We ran DFT-PBEsol on CaAg₂In (Fm3̄m) and found that its mean density of states in a window of roughly ±0.2 eV centred on E_F is 0.427 states/eV per atom, its ħω_p (directional average) is 6.327 eV and its ρ_0λ averaged over transport directions is 11.22 10⁻¹⁶ Ω m².